First-principles data

Compound & Symmetry & Case & Theory & Result \\
\hline
Ni₂RuPtSi₄ & Pm, No. 6 & - & DFT (PBEsol) & theoretical band gap 0.00 eV \\
MoWSe₂S₂ & P-6m2, No. 187 & m/n superlattice, m = 4, n = 4 & PBE+D3(BJ) & shear modulus (Hill average) 45.40 GPa; Young's modulus (Hill average) 109.2 GPa; elastic constant C11 218.2 GPa; elastic constant C12 46.08 GPa; elastic constant C13 12.71 GPa; elastic constant C33 67.92 GPa \\